Ga4S4TeSe (Imm2) by MACE-MPA-0+D3(BJ) (machine-learned potential) → K_0 30 GPa
cubic W₂ZnSe₄ (#227) by HSE → K_0 100 GPa
monoclinic BiSb₃Se₆ (#6) by r2SCAN+D3(BJ) → K_0 30 GPa
rhombohedral Na₂ScO₆I (#148) by SOGGA → K_0 127 GPa
rhombohedral GaAl₄N₅ (#160) by GGA-PBEsol → K_0 198 GPa
Ti3Rh (Pm-3n) by PET-OMAD-S (machine-learned potential) (remark: doubtful: the cell is unstable against strain in DFT) → K_0 141 GPa
tetragonal Ca₂La₂Ru (#123) by GGA-PBEsol → K_0 38 GPa
rhombohedral Rh₄Bi₄SeS₃ (#146) by PET-OMat-S+D3(BJ) (machine-learned potential) → K_0 120 GPa